r2SCAN gives iridium disulfide (Pnma, no. 62) a formation energy of -0.52 eV per atom. Experimentally, it has a formation enthalpy of -138 kJ/mol, or -0.4768 eV/atom.
r2SCAN gives Fe2Al (P-3m1) a volume of 12.3 Å³ per atom.
r²SCAN+rVV10 predicts that a (100)-oriented thallium metavanadate surface (Pbcm, no. 57) has a surface energy of 0.39 J/m².
r2SCAN gives a F interstitial defect in CaLu2O4 (Pnma, no. 62) (remark: may include the filling of a band) a binding energy of one added F atom of 1.23 eV.